Computed values

Task: estimate the r²SCAN+rVV10 result for HgAuF₅ (mercury gold fluoride) (P1̄, No. 2).
Answer: hole effective mass mh* at 24° from the (100) normal 0.89 m_0, hole mass 21° off the ab-plane normal 1.7 m_0 and effective mass of holes at 12° to the b-axis 3.5 m_0

Q: What does r²SCAN+rVV10 give for C26H38CuN4O8 (P1)?
A: The electron DOS mass mde is 12 m_0, the NC (300 K) is 1e+21 cm^-3, the energy of the next same-spin conduction band above the lowest conduction band is 1.79 eV, the opposite-spin CB edge relative to the overall CB minimum is 1.79 eV, the hole DOS mass mdh is 8.8 m_0 and the NV (300 K) is 6.6e+20 cm^-3.